Computed values

[DFT (PBEsol)] Cu2Sb, (001)-cut slab, about 12 Å thick, with Pb for the outermost Sb: electron work function = 4.08 eV
[DFT (PBEsol)] CaCd3, (111)-cut slab, about 13 Å thick, with Bi for the outermost Ca: electron work function = 3.89 eV
[DFT (PBEsol)] TaNbC2, (10-10) film, about 8 Å thick, with Ge for the outermost C: electron work function = 5.07 eV
[r2SCAN meta-GGA] TiPt3, (111)-cut slab, about 9 Å thick, with Ir for the outermost Pt: electron work function = 5.28 eV